First-principles data

gas-phase formation of BCl₂SiH₃ and SiH₃Cl from BCl₃ and Si₂H₆ by silylation | CCSD(T)//ωB97X-D3(BJ) (remark: not checked against measurements) | ΔH_rxn at 298 K: 1.5 kJ/mol
a-InGaZnO (In:Ga:Zn = 2:1:2), O atom (of a hydroxyl; neighbours In at 2.08 Å (which has 4 O), In at 2.15 Å (6 O); H at 0.985 Å; 0.98 Å from the defect) at interstitial H (charge +1; as a hydroxyl; nearest metals Ga at 2.4 Å, In at 2.4 Å, In at 2.7 Å, Zn at 2.8 Å and Zn at 3.0 Å), convolved with a 1 eV broadening function, energies calibrated on the observed peak of ZnO | LAK with a full core hole on r2SCAN geometries (remark: such values missed their lab check; a learned potential made the glass) | rising-edge energy at 0.25 Mb in the O K-edge absorption spectrum: 532.97 eV | O K-edge XAS centroid (528–548 eV): 539.25 eV | position of the 1st of 3 absorption peaks at the O K edge: 535.0 eV | energy position of oxygen K-edge XANES peak 2 of 3: 538.9 eV | O K-edge absorption peak energy (3rd of 3 peaks): 546.3 eV
transition state in the aqueous oxidation of the Si-Si bond of SiH(SiH3)2-SiH3 (a cluster model of silicon) by Cl2, 3 further explicit waters, etchant at 1 mol/L, one-step oxidation; at this point: Si-Cl forms, Si-O forms, Si-Si breaks, Cl-Cl breaks and H transfer | B3LYP-D4/C-PCM | Si–Si distance to the leaving group: 2.432 angstrom | magnitude of the imaginary frequency ν‡: 173 cm^-1 | r(Si–Cl, forming): 2.789 angstrom | bond angle between the attacking and departing groups: 162 degrees
NiSi (nickel monosilicide) (Pnma) | r2SCAN meta-GGA | mean Bader charge on nickel: -0.53 e | mean Bader charge on silicon: 0.53 e